DFT results

HgBe5S3Se3 (space group P3m1, #156) | PET-OMat-S+D3(BJ) (machine-learned potential) | lowest Γ-point phonon frequency excluding acoustic modes (imaginary reported as negative) 28.14 cm⁻¹
Cd4Zn3S5Te2 (space group R3m, #160) | PET-OMat-S+D3(BJ) (machine-learned potential) (remark: without LO-TO splitting) | ω_max(Γ) 321 cm⁻¹